DFT results

Q: What does r2SCAN give for Mg3Ta2N4 (C2/m)?
A: The mass per unit volume is 7.85 g/cm3, the energy above the convex hull of competing phases is 56 meV per atom, the atomization energy per atom is 5.62 eV atom⁻¹ and the D(E_F) is 0.22 per eV per atom.

Task: estimate the r2SCAN result for Ni2AlO4 (Fd-3m).
Answer: atomic volume 9.5 Å3/atom

Q: What does r2SCAN give for TiFeSi (Pnma)?
A: The formation energy per atom is -0.65 eV atom⁻¹.

Q: What does diffusion Monte Carlo on cohesion (with LDA's fixed nodes, against r2SCAN) give for AlB3C3 (R-3c)?
A: The ΔE_coh (DMC − DFT) is -0.08 eV atom⁻¹.

Task: estimate the r2SCAN result for CaMnBeP2 (P3m1).
Answer: atomic volume 17.8 Å3/atom

Q: What does r2SCAN+U give for Sr2YMnO5 (Pnma)?
A: The atomic volume is 13.9 Å3/atom.

Q: What does r2SCAN give for GaAl3O6 (Pc)?
A: The mass per unit volume is 4.67 g/cm3, the energy above the convex hull of competing phases is 12 meV per atom and the atomization energy per atom is 6.06 eV atom⁻¹.

Task: estimate the r2SCAN+rVV10 result for C21N (P-1).
Answer: atomic volume 8.6 Å3/atom

Task: estimate the r2SCAN+rVV10 result for In3AsS6 (R-3m).
Answer: computed electronic band gap 0.00 eV

Task: estimate the r2SCAN result for CaMg15Si8 (F-43m).
Answer: formation energy per atom -0.21 eV atom⁻¹

Q: What does r2SCAN give for the (110) surface of LiVTe2 (C2/m)?
A: The surface formation energy is 0.44 J m-2.

Task: estimate the r2SCAN result for Ta2NbCo9 (P-3m1).
Answer: mass per unit volume 11.49 g/cm3, energy above the convex hull of competing phases 39 meV per atom, atomization energy per atom 5.46 eV atom⁻¹ and D(E_F) 0.67 per eV per atom

Q: What does r2SCAN give for D03 Cu3Al?
A: The mass per unit volume is 7.48 g/cm3, the energy above the convex hull of competing phases is 17 meV per atom, the atomization energy per atom is 4.00 eV atom⁻¹ and the D(E_F) is 0.26 per eV per atom.

Q: What does r2SCAN+rVV10 give for Sn2O (P4/nmm)?
A: The formation energy per atom is -0.88 eV atom⁻¹.

Task: estimate the r2SCAN result for iron germanide (FeGe) (P4/mmm).
Answer: formation energy per atom 0.30 eV atom⁻¹

Task: estimate the r2SCAN+rVV10 result for Rb7Li5Cd3Mn2Fe2Se14 (C2).
Answer: incompressibility 26 GPa

Task: estimate the r2SCAN result for YHfGe2N5 (P-6m2).
Answer: magnetization M 0.00 μB/atom

Q: What does r2SCAN give for the (111) surface of Sc2Ir5SnB2 (P4/mbm)?
A: The electron work function is 3.99 eV.

Task: estimate the r2SCAN+U result for FeInHf2O6 (Pc).
Answer: mass per unit volume 7.72 g/cm3 and energy above the convex hull of competing phases 73 meV per atom

Q: What does r2SCAN+rVV10 give for HgGaTeI3 (P1)?
A: The mass per unit volume is 5.54 g/cm3, the energy above the convex hull of competing phases is 63 meV per atom and the atomization energy per atom is 2.15 eV atom⁻¹.

Task: estimate the PBEsol+DMFT at 600 K with a fixed double counting result for Zr2TiC3 (P-3m1).
Answer: percentage of magnetic-ion-derived states at the poorer edge of the DMFT gap E_g, reported as 0 if E_g is zero or set by a wide band 0.00 %

Q: What does r2SCAN give for BaNiTe3 (P21/m)?
A: The atomic volume is 32.0 Å3/atom.

Task: estimate the r2SCAN result for the (001) surface of Mn4OsIr2Ga (Pmm2).
Answer: surface formation energy 2.08 J m-2

Task: estimate the r2SCAN+U result for MnIr2O5 (P42/mnm).
Answer: atomic volume 11.4 Å3/atom

Q: What does r2SCAN give for ScGaN2 (P2/m)?
A: The formation energy per atom is -1.11 eV atom⁻¹.

Task: estimate the r2SCAN result for CrGe4 (P4/mmm) (remark: the magnetic order is undecided).
Answer: largest atom-resolved magnetic moment 2.30 μB, J_s 0.30 T, magnitude of the spin polarisation P at the Fermi energy 21 % and energy change from FM to the most stable non-FM ordering 1 meV per magnetic atom

Q: What does r2SCAN give for Si8C7ONH (R3m)?
A: The magnetization M is 0.00 μB/atom.

Q: What does r2SCAN+rVV10 give for MnGaAlTe3Se (P1)?
A: The spin-spiral energy gain over the lowest collinear state is 0.0 meV per magnetic atom, the relative reduction in the energy cost of a spin twist due to competing magnetic couplings is 35 %, the angle away from parallel or antiparallel alignment for the spiral's nearest rotating spins is 0.00 degrees and the twist rate of the spin spiral is 0 ° per nm.

Task: estimate the r2SCAN result for PtAl4Ge5 (R-3m).
Answer: mass per unit volume 5.34 g/cm3, energy above the convex hull of competing phases 35 meV per atom, atomization energy per atom 4.21 eV atom⁻¹ and D(E_F) 0.18 per eV per atom

Q: What does LDA give for YPt4In (F-43m) (compare: mixture)?
A: The V_LDA is 17.49 Å3/atom and the energy of formation ΔE_f (DFT-LDA) is -0.817 eV atom⁻¹.

Task: estimate the optB86b-vdW result for C3O6 (P41212).
Answer: formation energy per atom -1.15 eV atom⁻¹

When Al2SiO5 (sillimanite, Pnma) is measured, the shear modulus is 91.5 GPa (298 K, Voigt-Reuss-Hill average) and the Young's modulus is 236 GPa (single crystal, isotropic average).
Q: What does r2SCAN give for Al2SiO5 (P42/mnm)?
A: The shear modulus is 16 GPa and the Young's modulus is 45 GPa.